Q: What does r2SCAN molecular dynamics give for the recoil ejection of SiHF2 from the surface of Si(111) with an on-top H monolayer (one per top Si) plus an additional 1.7 HF per nm² (kick along the outward normal to the group SiHF2 as a whole, which has 1 Si-Si bond to the surface and whose Si lies 0.65 Å below the highest atom, 1.15 nm² cell at 0 K, one trajectory after a recoil of 4.473 eV)?
A: The attractive force drawing SiHF2 back to the surface after 14.8 fs is 1.94 eV/Å, the attractive force drawing SiHF2 back to the surface after 31.3 fs is 2.10 eV/Å, the attractive force drawing SiHF2 back to the surface after 50.8 fs is 1.95 eV/Å, the attractive force drawing SiHF2 back to the surface after 77.8 fs is 1.49 eV/Å and the attractive force drawing SiHF2 back to the surface after 115.3 fs is 0.60 eV/Å.